Calculated properties

r²SCAN+rVV10 predicts that a periodic (001) heterostructure of alternating B1-phase MgO and BeO layers (2 and 1 cation planes in turn, stress-free, space group Cm, pseudocubic axes a ≤ b) (remark: not checked against measurements; the rock-salt cell is probably only metastable; functionals give different forms of the rock-salt cell; functionals disagree on how polar it is) has a mean polar displacement of Mg along a of 0.092 Å, a mean polar displacement of Mg along b of 0.092 Å, a mean polar displacement of Mg along c of 0.248 Å and an ionic polarization from formal charges of 82.7 μC/cm².